formula; symmetry; method; electronic part of the relative permittivity at the r²SCAN level; experimental value
Mg2PbAs2; P-3m1; DFT (r2SCAN); 15.00; -
wurtzite-derived BeN2Si; -; DFT (r2SCAN); 4.27; -
MgIn3SnP5; P21; DFT (r2SCAN); 8.73; -
GaAlSe3; Cc; DFT (r2SCAN); 6.29; -
Mg4Te3S; Pmm2; DFT (r2SCAN); 4.78; -
Be4HgI10; No. 1; DFT (r2SCAN); 2.83; -
Hg3I2Te2; No. 5; DFT (r2SCAN); 7.62; -
B2KO6Ta; No. 148; DFT (r2SCAN); 3.17; -
GeO3Sr; No. 2; DFT (r2SCAN); 3.01; -
Y2O3; R-3c; DFT (r2SCAN); 3.86; Y2O3 (Ia-3): electronic permittivity 3.7 (square of refractive index)
Cl4Cs2Mg; No. 227; DFT (r2SCAN); 2.29; -
K8Ag4InAl3As8; P222; DFT (r2SCAN); 7.67; -
AsMo3Sb4Te2; No. 139; DFT (r2SCAN); 23.13; -
Al2C3N6; No. 167; DFT (r2SCAN); 3.58; -
SrMg5P4; P-3m1; DFT (r2SCAN); 7.34; -
NaRhS2; No. 166; DFT (r2SCAN); 9.60; -
CuLiO; No. 139; DFT (r2SCAN); 5.43; -
Hg3O6V2; No. 2; DFT (r2SCAN); 6.90; -
Ca2O8Sn3; No. 166; DFT (r2SCAN); 3.43; -
AgPSe4Zn; No. 82; DFT (r2SCAN); 6.73; -
F2H4MgSr2; No. 139; DFT (r2SCAN); 3.14; -
Li2BaSn2Te4; R-3m; DFT (r2SCAN); 10.12; -
GaO2Tl; No. 155; DFT (r2SCAN); 5.29; -
bixbyite-type Al2O3; -; DFT (r2SCAN); 3.04; Al2O3 (phase not stated): electronic permittivity 3.1 (square of refractive index)
BeCu2Se4Si; No. 121; DFT (r2SCAN); 7.90; -
ordered Sr0.75Ca0.25O; No. 221; DFT (r2SCAN); 3.53; -
MgP2; No. 33; DFT (r2SCAN); 6.81; -
tetragonal HfO2; -; DFT (r2SCAN); 4.73; HfO2 (phase not stated): electronic permittivity 4 (from refractive index squared)
CaCo2GeO6; R-3; DFT (r2SCAN); 4.51; -
RuTeZr; No. 216; DFT (r2SCAN); 15.62; -
C3N6Sc2; No. 167; DFT (r2SCAN); 4.32; -
Ag2LiS3SbSe; No. 1; DFT (r2SCAN); 6.85; -